| formula | symmetry | case | functional | remark | result |
|---|---|---|---|---|---|
| orthorhombic Cd5 Hg1 Mg2 S8 | Fmm2, No. 42 | - | PBEsol+D3 | doubtful: it includes the strain energy of another functional's geometry | enthalpy of formation -0.86 eV per atom |
| tetragonal La1 Nb1 O8 Zr2 | I$\bar{4}$, No. 82 | neutral Li interstitial defect ($\mathrm{Li_{i}}$), 24-atom cell, chemical potentials of the pure elements | SevenNet-0 (machine-learned potential) | - | E$_{f}$ 0.11 eV |
| rhombohedral Ag4 Al2 Mg1 | R$\bar{3}$m, No. 166 | - | WC | doubtful: it includes the strain energy of another functional's geometry | enthalpy of formation -0.09 eV per atom |
| orthorhombic Ca1 La13 Zr2 | Amm2, No. 38 | dopant pair: middle | hybrid DFT (HSE06) | - | N(E) within ~0.4 eV of E$_{F}$ 1.225 states/eV per atom |
| Na2Ga2GeSe6 | Fdd2 | In substituting for Ge, 1 in 4 | DFT (r2SCAN) | doubtful: the moment doesn't fit the electron count, so bands are partly filled on this k-mesh | net μ$_{spin}$ per cell 0.571 μB; maximum atom-resolved spin moment 0.084 μB |
| trigonal Ba6 Ga1 Sb2 | P31m, No. 157 | neutral H interstitial defect ($\mathrm{H_{i}}$), 27-atom supercell | r2SCAN+SOC | - | N(E) within ~0.4 eV of E$_{F}$ 0.754 states/eV per atom |
| cubic Rh7 Sn1 | Fm$\bar{3}$m, No. 225 | substitutional Sb impurity at the Sn site (SbSn), 1 in every 4 substituted | DFT (r2SCAN) | - | N(E) within ~0.4 eV of E$_{F}$ 1.044 states/eV per atom |
| Ru2NiCu | P4/mmm | - | hybrid DFT (HSE06) | - | N(E) within ~0.4 eV of E$_{F}$ 0.779 states/eV per atom |